First-principles data

Calculations on the reaction O-H* + MoCl5 → O-MoCl4* + HCl at a full inhibitor layer of tris(dimethylamino)(methyl)silane (bound by SiMe(NMe2)3 + H* → SiC5H15N2* + C2H7N; 1.4 per nm²) on amorphous SiO2 with 4.1 OH/nm² (1.45 nm² cell) with r2SCAN+rVV10 (remark: not checked against measurements; from a constrained structure, not a true saddle; one patch of a glass that a learned potential made; the adsorbed precursor is ionized, so this holds only at about one per cell; the slab has a lower form) yield an activation barrier (from the adsorbed state) of 0.70 eV.

Calculations on the etch step (*Si)(*SiH)2SiH + H2O(g) + H2O(g) → (*Si)(*SiH)2Si(OH) + H2(g) + H2O(g) (H2O replacing H, with a second H2O as the proton's relay) on H-terminated Si(110) (one H per surface Si atom) (1.25 nm² cell) with HSE06-D3(BJ)//r2SCAN+rVV10 with a ωB97M-V cluster correction (remark: r2SCAN+rVV10 missed its lab check on barriers) yield an activation barrier (from the adsorbed state) of 1.65 eV, a transition-state energy (relative to the separated reactants) of 1.16 eV and a reverse barrier (from the adsorbed products) of 2.01 eV.